r2SCAN+rVV10 gives anatase TiO2 with 2 La for Ti and 1 O vacancy in 8 formula units (lowest arrangement found, stress-free, space group P1, the ideal anatase cell's axes a ≤ b) (remark: this method missed its lab check; the anatase cell is probably only metastable; the anatase cell is partly reconstructed) a soft-mode frequency along a of 212 cm-1, a soft-mode frequency along b of 69 cm-1, a soft-mode frequency along c of 158 cm-1, a soft-mode share of the ionic permittivity along a of 0.14, a soft-mode share of the ionic permittivity along b of 0.13 and a soft-mode share of the ionic permittivity along c of 0.15.